## Pb2Ti3O8 (C2/m), +1.5% biaxial strain in the (010) plane, other dimensions held
GGA-PBEsol results
E_strain: 3.608 meV per atom
mean in-plane stress σ∥ (positive = tensile): 2.666 GPa